1. Cr2Zr3N5 (space group C2/m), neutral vacant Cr site, 30-atom cell, from the pure elements: GGA-PBEsol defect formation enthalpy ΔH_f 0.51 eV
2. BiBa3O (space group R-3m), Sb incorporated on the Bi sublattice, 1 in 7: r²SCAN electronic density of states near the Fermi level (within about 0.4 eV) 0.516 states/eV per atom
3. La4GeP2Se (space group P-1): optPBE-vdW theoretical band gap 0.00 eV
4. TiGe, (001) thin film, about 9 Å thick, with Zr for the outermost Ti: HSE electronic density of states near the Fermi level (within about 0.2 eV) 0.247 states/eV per atom
5. CrScO4 (space group Cmcm), vanadium incorporated on the Cr sublattice, 1 in 6: HSE12s net μ_spin per cell 5 μB, highest spin magnetic moment among all atomic sites 0.915 μB
6. WVTi(100) surface (space group P4/nmm), 9.3 Å film: DFT-LDA electronic density of states near the Fermi level (within about 0.2 eV) 1.168 states/eV per atom
7. Cu2SrO2 (space group I41/amd): HSE cell volume per atom 14.9 Å^3/atom
8. Cu2Ir4ZrHf5 (space group C2/m): r²SCAN mass density 15.14 g/cm³, mean nearest-neighbor separation 2.801 Å, length of lattice vector a 9.140 Å, lattice constant b 6.568 Å, unit-cell edge length c 7.236 Å, angle between the a and c axes of the conventional cell 108.4 degrees
9. TlCs2Cl5 (space group I4mm), neutral vacant Tl site, 32-atom cell, from the pure elements: r²SCAN defect formation enthalpy ΔH_f 4.40 eV
10. La3ScO6 (space group Amm2), neutral La vacancy (site 2 of 2), 30-atom cell, from the pure elements: HSE (remark: doubtful: it includes the strain energy of another functional's geometry) defect formation enthalpy ΔH_f 14.06 eV
11. TaMoS3Se (space group R3m): r2SCAN+SOC electronic density of states near the Fermi level (within about 0.4 eV) 0.344 states/eV per atom
12. CsSiP2O7F (space group P21), Sn incorporated on the P sublattice (site 2 of 2), 1 in 8: r2SCAN+D3(BJ) net μ_spin per cell 1 μB, highest spin magnetic moment among all atomic sites 0.769 μB
13. TaMg2N3(100) surface (space group Cmc21), 5.1 Å film: HSE theoretical smallest valence-to-conduction band gap at the same k-point 3.596 eV
14. Co2Cu2Al (space group I4/mmm): GGA-PBEsol electronic density of states near the Fermi level (within about 0.2 eV) 1.033 states/eV per atom, spin polarization ratio near the Fermi energy -59.82 %, highest spin magnetic moment among all atomic sites 0.658 μB
15. Hf6VAs2 (space group P-62m), (10-10) surface, 19.1 Å film: r2SCAN+SOC (remark: doubtful: it includes the strain energy of another functional's geometry) surface energy σ 1.54 J m-2
16. 15R-silicon carbide, S incorporated on the C sublattice (site 2 of 5), 1 in 35: DFT-LDA (remark: doubtful: it includes the strain energy of another functional's geometry) substitutional energy 3.11 eV